According to Tersoff (force field), GeSi4 (R3m) (-2% uniaxial strain along [0001]) has a cell volume per atom of 20.3 Å3/atom.

At the LDA level, CdI2 (No. 137) (keeping the HgI2 lattice) shows a calculated band-gap energy of 1.81 eV. In the lab, unstrained CdI2 (phase not stated) shows a band gap of 3.5 eV.